CaLa2Ir (#160) / HSE06 / bulk modulus: 25 GPa
LaYV2O8 (#119) / r²SCAN / bulk modulus: 126 GPa